PBEsol gives gallium-site silicon (SiGa) in LiPdGaCl6 (space group P-31c) (1 of 4 replaced) a lattice constant a of 6.078 Å, a unit-cell parameter c of 10.96 Å, a ⟨d⟩ from the doped site to its 6 NNs of 2.240 Å and a volume change per atom of -0.189 %.
PBE predicts that niobium-site titanium (TiNb) (site 3 of 3) in NbWCN (space group P3m1) (11.1% Ti-doped) has a lattice constant a of 2.961 Å, a unit-cell parameter c of 17.17 Å, a ⟨d⟩ from the doped site to its 6 NNs of 2.262 Å and a volume change per atom of -0.436 %.
PBEsol gives As substituting for S in zinc-blende ZnS (space group F-43m) (1 in 16) a lattice constant a of 5.374 Å, a ⟨d⟩ from the doped site to its 4 NNs of 2.372 Å and a volume change per atom of 0.906 %.
PBEsol predicts that ordered Ge0.5Si0.5O2 (space group Cmmm) (-1% (001) epitaxial strain, {001} in tetragonal indexing) has a lattice constant a of 6.001 Å, a unit-cell edge length b of 6.067 Å and a unit-cell parameter c of 2.802 Å.
r²SCAN gives tin-site indium (InSn) in AgCu2Sn (space group P-6m2) (1 of 8 replaced) a lattice constant a of 4.114 Å, a unit-cell parameter c of 4.855 Å, a ⟨d⟩ from the doped site to its 6 NNs of 2.701 Å and a volume change per atom of 0.171 %.
PBEsol gives FeCoNi (space group P3m1) a lattice constant a of 2.459 Å, a unit-cell parameter c of 6.103 Å, a calculated density of 9.014 g/cm³, a mean distance to the closest neighbouring atom of 2.459 Å and an average distance d_avg from Ni to the 12 nearest atoms of 2.465 Å.
rVV10 predicts that GeBiSbTe4 (space group R3m) has a lattice constant a of 4.391 Å and a unit-cell parameter c of 42.01 Å.
LDA gives ScZnGaO4 (space group R3m) a lattice constant a of 3.242 Å and a unit-cell parameter c of 25.26 Å.